Computed values

## O vacancy near an interface of the HfO2/SiO2/Si(001) stack, in the a-HfO2 film, 4.5 Å past its first interface with SiO2 (interface 2 of the stack), site's bonded neighbours: 3 Hf
HSE results
remark: one site in one model; one charge is only metastable; the glass itself may hold the carrier; not converged with the cell's size; a lower structure may be missing; this method missed its lab check
+2/0 CTL with respect to the VBM of Si: 1.40 eV
trap depth below the Si conduction band, +2/0 transition: -0.27 eV
Et − Ev (+2/0), a-SiO2: 4.90 eV
CTL (+2/0) depth below the a-SiO2 CBM: 2.57 eV
Et − Ev (+2/0), a-HfO2: 4.58 eV
CTL (+2/0) depth below the a-HfO2 CBM: 0.97 eV

## interstitial H near the Si(111)/SiO2 interface, 0.1 Å inside a-SiO2 from interface 2, Si coordination number 2 (q = +1) and 1 (q = -1)
HSE results
remark: one site in one model; this method missed its lab check
+1/-1 CTL with respect to the VBM of Si: 0.89 eV
trap depth below the Si conduction band, +1/-1 transition: 0.23 eV
Et − Ev (+1/-1), a-SiO2: 4.54 eV
CTL (+1/-1) depth below the a-SiO2 CBM: 2.93 eV

## nitrogen vacancy (V_N) in the vicinity of the Si3N4/Si(111) interface, 3.6 Å from interface 2 in a-Si3N4, coordinated by 3 Si
TASK results
remark: one site in one model; one charge is only metastable; the glass itself may hold the carrier; the carrier is trapped on other atoms nearby; not converged with the cell's size; the same calculation in HSE06 missed its lab check
+3/+2 CTL with respect to the VBM of Si: -0.13 eV

## O vacancy with added NH near the interface of Si4O5N2 on Si(001), a-Si4O5N2 side of interface 1, d = 0.3 Å
TASK results
remark: one site in one model; one charge is only metastable; the passivant doesn't stay bonded at the defect; its rebonding leaves an atom further out short of a bond; the same calculation in HSE06 missed its lab check
0/-2 CTL with respect to the VBM of Si: 2.17 eV